crystal	space group	case	method	remark	result
Al5Ni	-	slab model of the (110) surface, about 8 Å thick, with Cu for the outermost Al	DFT-PBEsol	-	average nearest-neighbor distance 2.419 Å; thickness d from the bottommost to the topmost atom 5.462 Å; d_NN between a substituted site and the rest of the film 2.438 Å
PtAu4Ag	Cmc21	(010) surface, 14.8 Å film	DFT-r2SCAN	-	average nearest-neighbor distance 2.828 Å; vertical distance between the film's topmost and bottommost nuclei 13.55 Å; closest atom–atom distance 2.783 Å
AlAg2Sc2	Cmmm	(100) face, 8.8 Å film	DFT-r2SCAN	-	average nearest-neighbor distance 2.773 Å; vertical distance between the film's topmost and bottommost nuclei 6.779 Å; closest atom–atom distance 2.710 Å
ScHfP2	I41/amd	(110) surface, 3.7 Å film	DFT-r2SCAN	-	average nearest-neighbor distance 2.473 Å; vertical distance between the film's topmost and bottommost nuclei 2.200 Å; closest atom–atom distance 2.457 Å
YBa2S3	C2/m	(010) face, 18.9 Å film	DFT-r2SCAN	-	average nearest-neighbor distance 2.864 Å; vertical distance between the film's topmost and bottommost nuclei 17.36 Å; closest atom–atom distance 2.639 Å
CoRuSc4	I422	(100) face, 9.4 Å film	DFT-r2SCAN	-	average nearest-neighbor distance 2.471 Å; vertical distance between the film's topmost and bottommost nuclei 8.158 Å; closest atom–atom distance 2.390 Å
manganese aluminum (MnAl)	-	slab model of the (100) surface, about 8 Å thick (on the ordered crystal's own axes), with In for the outermost Al	DFT-PBEsol	-	average nearest-neighbor distance 2.584 Å; thickness d from the bottommost to the topmost atom 7.702 Å; d_NN between a substituted site and the rest of the film 2.738 Å
CuAu	I41/amd	(101) face, 10.3 Å film	DFT-r2SCAN	-	average nearest-neighbor distance 2.643 Å; vertical distance between the film's topmost and bottommost nuclei 9.240 Å; closest atom–atom distance 2.584 Å
GaInZn2Sr	Imm2	(100) face, 8.7 Å film	DFT-r2SCAN	-	average nearest-neighbor distance 2.743 Å; vertical distance between the film's topmost and bottommost nuclei 6.991 Å; closest atom–atom distance 2.517 Å
IrW	-	slab model of the (110) surface, about 8 Å thick, with Rh for the outermost Ir	DFT-PBEsol	-	average nearest-neighbor distance 2.587 Å; thickness d from the bottommost to the topmost atom 6.804 Å; d_NN between a substituted site and the rest of the film 2.602 Å
Ce2Si7	Cmmm	(110) face, 17.1 Å film	DFT-r2SCAN	-	average nearest-neighbor distance 2.610 Å; vertical distance between the film's topmost and bottommost nuclei 16.46 Å; closest atom–atom distance 2.394 Å
RhFe2Ti	-	slab model of the (110) surface, about 8 Å thick, with Mn for the outermost Fe	DFT-PBEsol	doubtful	average nearest-neighbor distance 2.501 Å; thickness d from the bottommost to the topmost atom 6.486 Å; d_NN between a substituted site and the rest of the film 2.491 Å
MgVN2	R-3m	(10-10) surface, 4.2 Å film	DFT-r2SCAN	-	average nearest-neighbor distance 1.894 Å; vertical distance between the film's topmost and bottommost nuclei 3.321 Å; closest atom–atom distance 1.747 Å
Ir3Co	Imm2	(100) surface, 6.7 Å film	DFT-PBEsol	-	average nearest-neighbor distance 2.523 Å; vertical distance between the film's topmost and bottommost nuclei 5.162 Å; closest atom–atom distance 2.422 Å
Hf2RhAu3	P4mm	(110) surface, 7.4 Å film	DFT-r2SCAN	-	average nearest-neighbor distance 2.753 Å; vertical distance between the film's topmost and bottommost nuclei 5.105 Å; closest atom–atom distance 2.604 Å
PdMgF4	Cmmm	(010) face, 6.7 Å film	DFT-r2SCAN	-	average nearest-neighbor distance 2.073 Å; vertical distance between the film's topmost and bottommost nuclei 5.844 Å; closest atom–atom distance 1.990 Å
Ba2Hf3O8	C2/m	(110) surface, 17.1 Å film	DFT-r2SCAN	-	average nearest-neighbor distance 2.109 Å; vertical distance between the film's topmost and bottommost nuclei 15.23 Å; closest atom–atom distance 1.889 Å
TaRh	P4/nmm	(001) surface, 6.0 Å film	DFT-r2SCAN	-	average nearest-neighbor distance 2.550 Å; vertical distance between the film's topmost and bottommost nuclei 3.904 Å; closest atom–atom distance 2.550 Å
Bi2PdCa6	P-62m	(10-10) face, 21.7 Å film	DFT-r2SCAN	-	average nearest-neighbor distance 3.177 Å; vertical distance between the film's topmost and bottommost nuclei 20.16 Å; closest atom–atom distance 3.009 Å
BiSc2SbO8	Cmmm	(010) face, 3.5 Å film	DFT-HSE06	-	average nearest-neighbor distance 2.022 Å; vertical distance between the film's topmost and bottommost nuclei 2.593 Å; closest atom–atom distance 2.003 Å
SnAg3	-	slab model of the (100) surface, about 9 Å thick ({11-20} on the underlying hexagonal axes), with Cu for the outermost Ag	DFT-PBEsol	-	average nearest-neighbor distance 2.624 Å; thickness d from the bottommost to the topmost atom 7.487 Å; d_NN between a substituted site and the rest of the film 2.490 Å
Zn3Ti	-	slab model of the (0001) surface, about 8 Å thick, with Pt for the outermost Zn	DFT-PBEsol	-	average nearest-neighbor distance 2.624 Å; thickness d from the bottommost to the topmost atom 6.625 Å; d_NN between a substituted site and the rest of the film 2.576 Å
AgMg3Ca2	P63/mmc	(10-10) face, 10.5 Å film	DFT-r2SCAN	-	average nearest-neighbor distance 3.114 Å; vertical distance between the film's topmost and bottommost nuclei 8.784 Å; closest atom–atom distance 2.938 Å
Ti4O5	I4/m	(001) face, 8.3 Å film	DFT-r2SCAN	-	average nearest-neighbor distance 2.024 Å; vertical distance between the film's topmost and bottommost nuclei 6.579 Å; closest atom–atom distance 2.006 Å